transition-state theory on r²SCAN+rVV10 gives the reaction O-H* + AsH3 → O-AsH2* + H2 on amorphous HfO2 with 6.7 OH per nm² (1.19 nm² cell, gas at 10 Pa) (remark: this method missed its lab check on sticking probabilities; a lower path may exist; one patch of a glass that a learned potential made; with estimated vibrations) a log10(net TOF / s⁻¹) at 150 °C, without competing reactions of -20.9, a log10(net TOF / s⁻¹) at 250 °C, without competing reactions of -16.7, a log10(net TOF / s⁻¹) at 350 °C, without competing reactions of -13.8 and a log10(net TOF / s⁻¹) at 450 °C, without competing reactions of -11.7.